Simulation summary

compound & symmetry & case & functional & remark & result \\
\hline
gas-phase protolysis WH2Cp2 + (CH3)3CNH2 → WH((CH3)3CNH)Cp2 + H2 & - & - & r²SCAN-D4//ωB97X-D3(BJ) & the same calculation in ωB97M-V missed its lab check on activation energies & activation enthalpy at 298 K (from separated reactants, singlet path) 258.0 kJ/mol \\
ordered Hf$_{0.5}$Zr$_{0.5}$O$_2$ & Pc & F$_\text{O}$-W$_\text{Hf}$ pair, polar orthorhombic phase, Hf and Zr in alternate (001) planes, charge 0, spin 3/2, on the O site with 2 Hf and 1 Zr at a mean 2.11 Å, about C1 symmetry, nucleus: F with 1 W at 2.20 Å, 1 Zr at 2.28 Å, 1 Hf at 2.32 Å and 1 O at 2.52 Å, part of the defect, 2.2 Å from the atom with the most spin & PBEsol on HSE06 geometries & in a test radical the isotropic part was over 25% off the all-electron value & isotropic ¹⁹F hyperfine coupling a 15.7 MHz; axial ¹⁹F hyperfine coupling b (A∥ = a + 2b) 9.32 MHz \\
GaAs & F-43m & B on Ga's site at the Ga core of the perfect 60° dislocation, Burgers vector 1/2⟨110⟩, line along ⟨110⟩, glide plane (111), core structure: glide set, with a 5/7 ring and a single period, one defect per 16.0 Å of line & r2SCAN meta-GGA & - & distance from B to its nearest atom (in the bulk, charge 0) 2.17 Å; Löwdin charge of B (in the bulk, charge 0) -0.37 e; relaxation volume (in the bulk, charge 0) -21.4 Å³ \\
monoclinic O$_2$Zr & P2$_1$/c & Be$_\text{Zr}$, charge 0, atom: Be with 3 O at 1.54 to 1.61 Å and 1 Zr at 2.79 Å, part of the defect & PBEsol ΔSCF on r²SCAN geometries & such values missed their lab check, which had only other elements; metastable, as the same atoms form a lower defect & core-level Be 1s binding-energy shift (relative to Be on Zr's site at charge -2) 0.75 eV \\
hydroxylated ($\bar{1}$11) surface of monoclinic HfO$_2$ with 2.3 terminal OH/nm² and 2.3 bridging OH/nm² & - & band of the O-H stretch of hydrogen-bonded OH bonded to Ga and Hf (one mode per cell) at the reacting site after the step O-H* + GaEt3 → O-GaEt2* + C2H6, 1.3 nm² surface cell & r²SCAN+rVV10 & such values missed their lab check in r2SCAN+rVV10; the product may have lower forms; rough for a hydrogen-bonded group & anharmonic wavenumber (Morse estimate) 3536 cm-1 \\
θ-Al$_2$O$_3$ & C2/m & Ni$_\text{i}$, in the most stable geometry along its diffusion pathway & DFT (PBEsol) & not checked against measurements & relaxation volume (charge 0) 12.0 Å³ \\
pristine ruthenium (0001) surface & - & one impact of a neutral 25 eV Ar atom, incidence ⊥ surface, top-layer Ru 0.77 Å off the incident axis, another Ru 1.30 Å off it at depth 2.0 Å, slab T = 0 K, depth from the top host atom (+ below, − above) & r²SCAN molecular dynamics & one trajectory, not a mean & depth of the projectile (at 37.7 fs) -1.10 Å; depth of the projectile (at 48.3 fs) -1.38 Å; depth of the projectile (at 67 fs) -2.36 Å; depth of the projectile (at 75.8 fs) -2.87 Å; depth of the projectile (at 84.5 fs) -3.39 Å; depth of the projectile (at 102 fs) -4.43 Å \\
the reaction SiH2Cl2* → SiHCl2* + H* on Co/Si-terminated CoSi(100) precovered with 2.6 acac per nm² & - & 1.56 nm² cell, acac: acetylacetonate & r²SCAN+rVV10//rev-vdW-DF2 & the same calculation in rev-vdW-DF2 missed its lab check on clean surfaces' barriers; any barrier to entering the layer is left out; the slab's lower magnetic state isn't used & energy of the transition state relative to the gas-phase reactant -0.54 eV \\
reaction NiH(tmeda)Cl* → Ni(tmeda)Cl* + H* on Al-terminated Ni2Al3(10-11) & - & tmeda: tetramethylethylenediamine & rev-vdW-DF2 & - & Ni-H distance in the transition state (breaking bond) 2.88 Å; magnitude of the transition state's imaginary frequency (rigid slab) 447 cm-1; net Bader charge on the adsorbate in the transition state -2.89 e; zero-point correction to the forward barrier -0.07 eV \\
amorphous gallium-zinc oxide (1:5 Ga:Zn) & - & O atom (bonded to 4 Zn; 2.70 Å from the defect) at interstitial H (charge -1; as H on metal; nearest metals Zn at 1.8 Å, Zn at 1.8 Å, Zn at 2.6 Å, Zn at 2.8 Å and Zn at 2.8 Å) & r2SCAN meta-GGA & such values missed their lab check; a learned potential made the glass; usually not the lowest form at this charge & quadrupole coupling C_Q of ¹⁷O 2.57 MHz; field-gradient asymmetry η 0.55 \\
a-InGaZnO (In:Ga:Zn = 1:4:1) & - & Ga atom (bonded to 4 O at 1.82 to 1.88 Å) (the higher in coupling of 2 such), non-defective cell, melt-quench realization 8 & r²SCAN with semicore states & such values missed their lab check; a learned potential made the glass & quadrupole coupling C_Q of ⁷¹Ga 13.7 MHz \\
amorphous SiOₓ with x = 1.75 (modelled as Si40O70) & - & one He atom, at one cell's bottleneck, in a ring of 8 Si and 8 O atoms, centred 2.39 Å from the nearest atom of the undisturbed glass, closest contact He to O 2.48 Å & r²SCAN on r²SCAN+rVV10 geometries & not checked against measurements; the glass is a bond-switching model & barrier to permeation (highest point of the easiest path through the glass, relative to the free gas) 0.11 eV; barrier to diffusion (highest point of the easiest path through the glass, relative to the lowest site) 0.12 eV \\
amorphous phase of Zr$_2$Al$_2$O$_7$ & - & reaction Zr-O + NH3 → Zr-NH2 + H-O of one molecule with one Zr-O bond, at one representative 2.17 Å Zr–O bond, attacked Zr coordinated by 7 O, leaving O by 1 Al and 2 Zr at 97° and 107° to that bond & transition-state theory on r²SCAN+rVV10 & not checked against measurements; a learned potential made the glass; other bonds change too; the search is unsure in glasses with a metal; rough, as the saddle's unstable mode wasn't resolved; the attacked bond doesn't fully break; no tunnelling or back reaction & log10 of the rate per bond in s⁻¹ (in equilibrium with the gas at 1 bar, 400 °C) -22.8; log10 of the rate per bond in s⁻¹ (in equilibrium with the gas at 1 bar, 900 °C) -11.2 \\
Cu replacing Si at the (211) twin in C11b-structured MoSi$_2$ & - & on the most open Si site of the GB, 1 solute/0.85 nm² & r2SCAN meta-GGA & not checked against measurements & segregation energy from a substitutional site in bulk MoSi2 (negative if bound) -0.71 eV \\
the reaction Ni(CH2CHCH2)(Cp)* + H* → Ni(Cp)* + CH3CHCH2* on Si-terminated NiSi2(111) precovered with 5.2 H per nm² & - & 1.15 nm² cell & harmonic transition-state theory on optB88-vdW//rev-vdW-DF2 & the same calculation in rev-vdW-DF2 missed its lab check on clean surfaces' barriers; the barrier may be too high, as the path starts above the reactants' lowest state; a lower path, on which other bonds change too, may exist; the path may rise further; only an estimate, as no saddle converged; may be too fast, as any rise to the separated fragments isn't counted & log10 of the forward rate constant in s⁻¹ (200 °C, per site at unit coverages) -5.3; log10 of the forward rate constant in s⁻¹ (300 °C, per site at unit coverages) -2.0; log10 of the forward rate constant in s⁻¹ (400 °C, per site at unit coverages) 0.3 \\
In(NH$_2$)$_2$(NH$_3$)–NHIn(NH$_2$)$_2$(NH$_3$) + H2O (aqueous In–N cleavage, InN cluster model) & - & hydrolysis in pure water, 3 additional explicit water molecules & LC-ωPBE-D3(BJ)/SMD//B3LYP-D4 & this method missed its lab check; includes the metal's uptake of water; the metal may hold too few waters; forms with a further bridge, which can be much lower, were left out & Gibbs energy of the reactant complex relative to the separated reactants (25 °C) -199.1 kJ/mol; Gibbs energy of the transition state relative to the separated reactants (In-N breaks, 25 °C) -155.5 kJ/mol; Gibbs energy of the product complex relative to the separated reactants (25 °C) -173.7 kJ/mol \\
zinc blende CSi & - & Mn$_\text{Si}$, 3C polytype, charge -1, spin 2, about Cs symmetry, nucleus: Si with 4 C at 1.82 to 1.89 Å, 3.11 Å from the atom with the most spin, mean of 2 alike & r²SCAN on HSE06 geometries & the isotropic part lacks core polarization & isotropic ²⁹Si hyperfine coupling a -6.50 MHz; axial ²⁹Si hyperfine coupling b (A∥ = a + 2b) -0.43 MHz \\
amorphous In-Ga-Zn oxide (In:Ga:Zn = 4:1:1) & - & Zn atom (bonded to 4 O; 3.78 Å from the defect) at an O vacancy holding two H (charge +2; as one H on metal and a hydroxyl; the missing O was bonded to 3 In; nearest metals In at 2.1 Å, In at 2.1 Å, In at 2.2 Å, In at 3.0 Å and In at 3.5 Å) & r2SCAN meta-GGA & not checked against measurements; a learned potential made the glass; the structure isn't a minimum in HSE06; without the cell's charged background, about 0.2 eV higher per unit of positive charge; with the core hole its sign may differ & initial-state Zn 1s binding-energy shift (relative to its element's mean in the defect-free film) 0.32 eV; initial-state Zn 1s binding-energy shift (relative to the same atom without the defect) 0.19 eV \\
amorphous indium-zinc oxide (2:1 In:Zn) & - & Zn atom (bonded to 4 O at 1.94 to 2.09 Å), non-defective cell, melt-quench realization 6 & r²SCAN with semicore states & such values missed their lab check; a learned potential made the glass & quadrupole coupling C_Q of ⁶⁷Zn -23.4 MHz \\
hydroxylated α-cristobalite SiO$_2$(101) (single silanols, 4.9 OH/nm²) & - & reaction O-H* + SnBr4 → O-SnBr3* + HBr (first ligand exchange), cell area 1.63 nm² & r²SCAN+rVV10 & not checked against measurements & adsorption energy before reaction (negative if bound) -0.60 eV; reaction energy (from the separated reactants to the separated products) 0.49 eV; reaction energy (from the separated reactants to the separated products, at the best site found) 0.39 eV; reaction energy (from the separated reactants to the adsorbed products, before desorption) -0.03 eV; desorption energy of the gaseous product 0.52 eV \\
2H-AlN & - & B$_\text{Al}$-Sc$_\text{Al}$ pair, charge -1, spin 1/2, about C1 symmetry, nucleus: N with 4 Al at 1.88 to 1.93 Å, 3.54 Å from the atom with the most spin & r²SCAN on HSE06 geometries & in a test radical the isotropic part was over 25% off the all-electron value & isotropic ¹⁴N hyperfine coupling a 34.5 MHz; axial ¹⁴N hyperfine coupling b (A∥ = a + 2b) 1.56 MHz \\
rutile (O$_2$Ti) & - & Ir$_\text{Ti}$, charge +1, spin 1, about D2h symmetry, nucleus: O with 1 Ir at 1.91 Å and 2 Ti at 2.04 to 2.05 Å, 1.91 Å from the atom with the most spin, mean of 2 alike & HSE06 hybrid DFT & - & net p spin on the atom (in its PAW sphere) 0.135 electrons \\
amorphous gallium-zinc oxide (1:2 Ga:Zn) & - & Zn atom (bonded to 4 O; 3.48 Å from the defect) at an O vacancy with one H 3.9 Å away (charge -1; as H on metal; the missing O was bonded to 4 Zn; the metals nearest to the vacant site are Zn at 1.6 Å, Zn at 1.8 Å, Zn at 1.9 Å, Zn at 2.1 Å and Zn at 2.9 Å) & LAK on r²SCAN geometries & such values missed their lab check; a learned potential made the glass; it may ionize in a larger cell; metals trap two of the electrons, and in HSE06 such forms are almost never as stable as charge +1 & quadrupole coupling C_Q of ⁶⁷Zn 9.6 MHz \\
dissociation of Si$_3$H$_8$* into SiH$_3$SiH$_2$SiH$_2$* and H* on the Si-terminated C54 TiSi$_2$(111) surface precovered with 5.9 I atoms/nm² & - & supercell area of 1.36 nm² & harmonic transition-state theory on RPBE//rev-vdW-DF2 & the surface itself rearranges; an adsorbed state may be short-lived; the layer has a lower arrangement that the search missed; the layer rearranges into a higher form than its reference, and a lower one may exist & log10 of the backward rate constant in s⁻¹ (300 °C, per site at unit coverages) 8.7 \\
a-Si:H (10% H, H$_{12}$Si$_{108}$ cell) & - & reaction Si-H + HBr → Si-Br + H2 of one molecule with one Si-H bond, single Si–H bond (1.49 Å) chosen for a low TS energy, attacked Si with neighbours H at 1.49, Si at 2.32, Si at 2.32, Si at 2.35 Å, leaving H with 1 Si neighbours & r²SCAN+rVV10 & this method missed its lab check on reaction energies; a learned potential made the glass; some cells of the glass have a lower form & free energy of reaction (each gas at 1 bar, with the by-product removed to the gas, 25 °C) -0.35 eV; free energy of reaction (each gas at 1 bar, with the by-product removed to the gas, 400 °C) -0.26 eV; free energy of reaction (each gas at 1 bar, with the by-product removed to the gas, 900 °C) -0.16 eV \\
amorphous indium-gallium oxide (1:2 In:Ga) & - & O atom (bonded to 1 In and 2 Ga; 3.16 Å from the defect) at an O vacancy (charge 0; the missing O was bonded to 2 In and 1 Ga; nearest metals Ga at 1.4 Å, In at 2.1 Å, In at 2.5 Å, Ga at 2.9 Å and Ga at 3.3 Å) & LAK on r²SCAN geometries & such values missed their lab check; a learned potential made the glass & quadrupole coupling C_Q of ¹⁷O 5.37 MHz \\
a-InGaZnO (In:Ga:Zn = 5:1:6) & - & Zn atom (neighbours O at 1.92, 2.00 and 2.01 Å; H at 1.56 Å; nearest metal In at 2.89 Å; 1.56 Å from the defect) at interstitial H (charge -1; as H on metal; nearest metals Zn at 1.6 Å, In at 2.0 Å, Zn at 2.4 Å, Zn at 2.6 Å and Zn at 3.2 Å) & LAK on r²SCAN geometries & such values missed their lab check; a learned potential made the glass; usually not the lowest form at this charge; includes a lasting rearrangement of the glass & quadrupole coupling C_Q of ⁶⁷Zn -23.6 MHz; field-gradient asymmetry η 0.50 \\
subsurface interstitial S under the ferromagnetic Ni(100) surface & - & 1.8 S atoms/nm², most stable site 2.15 to 4.3 Å deep & rev-vdW-DF2 & a host atom moved far off its site & height of S above the clean surface's top atoms -2.38 Å; distance from S to the nearest Ni 2.05 Å; Bader charge of S -0.49 e; change in the slab's magnetic moment -2.2 μB \\
amorphous indium-gallium oxide (2:1 In:Ga) & - & O atom (bonded to 4 In; to 3 In without the defect; 3.81 Å from the defect) at an O vacancy (charge 0; the missing O was bonded to 4 In; nearest metals In at 1.7 Å, In at 1.9 Å, In at 2.3 Å, In at 2.4 Å and Ga at 3.5 Å) & HSE06 on r²SCAN geometries & such values missed their lab check; a learned potential made the glass; it may ionize in a larger cell & quadrupole coupling C_Q of ¹⁷O 3.80 MHz \\
AlN$_2$Ti & I4$_1$/amd & migration of the Cr interstitial, ordered alloy & RPBE on r²SCAN geometries & - & magnetic moment of Cr (at the transition state) 0 μB \\
H$_2$* + F* → HF* + H* on an Si-terminated Mo$_5$Si$_3$(110) slab & - & - & rev-vdW-DF2 & this method missed its lab check; DFT didn't follow the whole path & activation barrier from the separately adsorbed reactants 0.90 eV \\
Si–Si bond rupture in aqueous medium with NH$_2$O⁻ as the etching species (silicon represented by the cluster SiF$_3$–SiH$_3$) & - & associative attack at 1 molar etchant, with 3 more water molecules included explicitly & ωB97M-V/SMD//B3LYP-D4 & this method missed its lab check & Gibbs energy of the fourth transition state relative to the separated reactants (Si-O forms, 25 °C) -49.4 kJ/mol; Gibbs energy of the fourth intermediate relative to the separated reactants (adduct, 25 °C) -64.8 kJ/mol; Gibbs energy of the fifth transition state relative to the separated reactants (Si-Si breaks, 25 °C) -38.6 kJ/mol; Gibbs energy of the fifth intermediate relative to the separated reactants (with the bond broken and a new group on the center, 25 °C) -60.5 kJ/mol; Gibbs energy of the sixth transition state relative to the separated reactants (H transfer, 25 °C) -58.4 kJ/mol; Gibbs energy of the product complex relative to the separated reactants (25 °C) -178.7 kJ/mol \\